Computed values

Within r²SCAN+rVV10, the (10-10) face of scandium nickel antimonide ScNi2Sb (space group P63/mmc) (3.6 Å thick layer) is found to have a work function of 3.44 eV.

The (110) surface of Ni3ZnAl2 (space group P4/mmm) (4.1 Å film) was studied in PBEsol, where its work function equals 4.69 eV.

the intermetallic RuCo3(11-20) surface (space group P-6m2) (6.4 Å thick layer) was studied in HISS (remark: doubtful), where its work function equals 4.26 eV.

Within PBEsol, a (110)-cut slab of titanium ruthenium silicide TiRu2Si (t ≈ 15 Å, outermost Si atoms replaced with Sn) is found to have a work function of 4.35 eV.

the intermetallic AuGa(110) surface (space group Pnma) (6.2 Å thick layer) was studied in PBEsol, where its work function equals 4.51 eV.

The (110) face of calcium rhodium nitride CaRhN (space group P4/mmm) (7.5 Å thick layer) was studied in r²SCAN+SOC, where its work function equals 3.63 eV.

Within r2SCAN, a 2D form of Ta3Mo3S5NSe6 (middle pair) (remark: doubtful) is found to have a work function of 5.91 eV.

Within HSE06, the intermetallic V4MoIr5(110) surface (space group P4/mmm) (7.7 Å thick layer) is found to have a work function of 4.88 eV.

The (110) surface of YSc2Al (space group P4mm) (11.7 Å film) was studied in HSEsol, where its work function equals 3.12 eV.

Within vdW-DF2, the (010) face of iron cobalt silicide FeCoSi (space group Pnma) (7.4 Å thick layer) is found to have a work function of 5.12 eV.

A (010)-cut slab of intermetallic BaRh2In5 (~8 Å thick, indexed on the ordered crystal's axes, outermost In replaced by Zn) was studied in PBEsol, where its work function equals 3.91 eV.

Within r²SCAN+SOC, the (001) surface of ScAu4 (space group I4/m) (8.1 Å film) is found to have a work function of 4.36 eV.

Within r2SCAN, a (100) film of PdCu3 (about 7 Å thick, with Li for the outermost Cu) is found to have a work function of 3.55 eV.

Within HSEsol, the intermetallic Pd8Cu2In(100) surface (space group C2/m) (13.2 Å thick layer) is found to have a work function of 4.87 eV.

The (100) surface of TiPd2Sn (space group I4/mmm) (8.5 Å film) was studied in r²SCAN+D3(BJ)-ATM, where its work function equals 4.48 eV.

The (110) face of titanium chromium nitride Ti4CrN5 (space group I4/mmm) (8.4 Å thick layer) was studied in r2SCAN (remark: not the ground state), where its work function equals 2.98 eV.

The (10-10) face of hafnium nickel selenide Hf6NiSe2 (space group P-62m) (6.3 Å thick layer) was studied in HSE06, where its work function equals 3.84 eV.

Within HSE06, the (010) surface of RuSb (space group Pnma) (3.8 Å film) is found to have a work function of 4.85 eV.

Within r2SCAN, the intermetallic Co3Ag(11-20) surface (space group P-6m2) (3.9 Å thick layer) is found to have a work function of 4.23 eV.

Within HSE06, the (001) surface of YScAs (space group P4/nmm) (15.5 Å film) is found to have a work function of 2.43 eV.

Within r2SCAN, the (001) surface of BiMnO3 (space group Pnma) (8.1 Å film) is found to have a work function of 4.52 eV.

the intermetallic Pt2Ni5(101) surface (space group I4/mmm) (7.9 Å thick layer) was studied in PBEsol, where its work function equals 4.93 eV.

Within HISS+SOC, a (0001)-cut slab of Ir (iridium) (t ≈ 13 Å, outermost Ir atoms replaced with Pd) is found to have a work function of 4.94 eV.

Within HSEsol, the intermetallic Y3PdAg2(11-20) surface (space group P-3m1) (10.0 Å thick layer) is found to have a work function of 3.24 eV.

the intermetallic AuAgCuIn3(110) surface (space group C2/m) (4.7 Å thick layer) was studied in r2SCAN, where its work function equals 4.28 eV.

Within HSE06, the intermetallic CoAg2Cu3(11-20) surface (space group P-3m1) (8.0 Å thick layer) (remark: doubtful: the cells may be in different spin or electronic states, so their differences needn't come from the stated change) is found to have a work function of 4.12 eV.

Within r2SCAN, the (100) face of titanium iridium germanide Ti2IrGe2 (space group P4/mnc) (12.8 Å thick layer) is found to have a work function of 3.97 eV.

Within rMS-RPBEl, the (100) surface of SrCo2PAs (space group I4mm) (5.7 Å film) (remark: doubtful) is found to have a work function of 3.51 eV.

Within r2SCAN, the (110) surface of ScNbRuRh (space group F-43m) (11.2 Å film) is found to have a work function of 4.22 eV.

Within BEEF-vdW, the intermetallic Rh3Cu7(110) surface (space group C2/m) (7.0 Å thick layer) is found to have a work function of 4.91 eV.

the intermetallic CrIr2Pd(11-20) surface (space group R-3m) (8.0 Å thick layer) was studied in PBEsol, where its work function equals 4.79 eV.

The (001) surface of VNbO4 (space group C2/m) (18.7 Å film) was studied in PBEsol, where its work function equals 3.79 eV.